Computed values

Calculations on a (010) surface slab of InTi4 (about 8 Å thick ({001} on the underlying tetragonal axes), with Tl for the outermost In) with WC yield a magnetic moment of 0.33 μB/atom.